Within LC-ωPBE-D3(BJ)/SMD//B3LYP-D4 with no outer waters, the aqueous conversion of [Zn(HO2)2(H2O)3] (trigonal bipyramidal, singlet, ligand bound by 2 O, protonated at O ×2) to [Zn(HO2)(H2O2)(OH)(H2O)2] (trigonal bipyramidal, singlet, ligand bound by 1 O and 1 OH, protonated at O ×2 and coordinated O) (balanced by liquid water; ligand, in any protonation state: peroxide) (remark: not checked against measurements) is found to have a standard Gibbs energy change at 25 °C of -5.7 kJ/mol.